BaLaBS4 (space group C2/m) by r²SCAN → mean electron mass 0.91 m_e
InAl5P2As4 (space group P3m1), (0001) in-plane biaxial strain of -1% by PBEsol+SOC → mean electron mass 0.33 m_e
YHfTaO6 (space group P-31c) by GGA-PBEsol → mean electron mass 1.07 m_e
In2GaSe2S (space group P3m1), at p = 1.5 GPa by rev-vdW-DF2 → mean electron mass 0.07 m_e
thallium nickel aluminum fluoride TlNiAlF6 (space group P312) by WC → mean electron mass 5.45 m_e
magnesium titanium tin oxide Mg4TiSnO8 (space group P-1), (001) in-plane biaxial strain of -0.5% by r²SCAN → mean electron mass 1.19 m_e
C18H10Cl2O2S2 (space group P-1), at p = 2 GPa by mBJ (remark: doubtful) → mean electron mass 5.33 m_e
Li2CdSiS2Se2 (space group Cc) by vdW-DF-C09 → mean electron mass 0.22 m_e